formula & symmetry & system & method & result \\
\hline
hexagonal ScRhAs & No. 189 & (10$\bar{1}$0) facet, 17.0 Å thin film & DFT-r2SCAN & DOS within ~0.2 eV of E$_{F}$ 0.649 states/eV per atom \\
NaMoCl6 & R-3 & neutral Na-on-Mo antisite, 32-atom cell & MS-B86bl & DOS within ~0.4 eV of E$_{F}$ 0.499 states/eV per atom; spin polarization near E$_{F}$ -55.95 %; total magnetic moment per cell 1 Bohr magnetons; largest local spin magnetic moment μ$_{spin}$ 0.289 Bohr magnetons \\
monoclinic Ge$_{4}$SeTe$_{2}$S & No. 8 & - & DFT-PBEsol & heat of formation -0.2 eV per atom \\
orthorhombic Y$_{3}$AsP$_{2}$O$_{12}$ & No. 21 & - & DD-RSH-CAM & calculated band gap 9.0 eV \\